According to r2SCAN molecular dynamics, the recoil ejection of SO from the surface of monolayer MoS<sub>2</sub> decorated with O at 8.6 per nm² (kick along the outward normal to the group SO as a whole, which has 2 S-O bonds to the surface and whose S lies 3.25 Å below the highest atom, 1.40 nm² cell at 0 K, one trajectory after a recoil of 3.075 eV) (remark: may be off, as the trajectory didn't conserve energy well) has a ΔE<sub>pot</sub> at 146.37 fs of 1.53 eV, a ΔE<sub>pot</sub> at 179.37 fs of 1.71 eV, a ΔE<sub>pot</sub> at 215.36 fs of 1.83 eV, a ΔE<sub>pot</sub> at 263.36 fs of 1.95 eV, a ΔE<sub>pot</sub> at 314.36 fs of 2.13 eV and a ΔE<sub>pot</sub> at 377.36 fs of 1.72 eV.